First-principles data

- wurtzite AlN in P63mc, O_{N}-Sc_{Al} complex, charge 0, spin 1/2, about C1 symmetry, nucleus: N with 4 Al at 1.87 to 1.90 Å, 3.57 Å from the atom with the most spin: DD-PBE0 on HSE06 geometries (remark: the sign means little, as η is near 1) e²Qq/h (¹⁴N) -0.18 MHz